Simulation summary

Crystal, System, Method, Remark, Result
hydroxylated α-cristobalite SiO2(101) with 4.9 single silanols per nm², "reaction O-H* + P(NMe2)3 → O-P(NMe2)2* + HNMe2 (first ligand exchange), 1.63 nm² supercell", ωB97M-V//r²SCAN+rVV10, not checked against measurements, "ΔE_ads before reaction (negative if bound) -0.92 eV; energy change on going from the separated reactants to the separated products -0.86 eV; reaction energy at the most stable site found, from separated reactants to separated products -1.00 eV; reaction energy to the adsorbed product state, referenced to the separated reactants, before desorption -1.05 eV; desorption energy of the gas-phase product 0.18 eV"
"V–In pair (neutral atoms, isolated)", "lowest-energy electronic solution found, vs. two non-interacting atoms", scalar-relativistic CCSD(T), not checked against measurements, interatomic potential at 2.4 Å -0.754 eV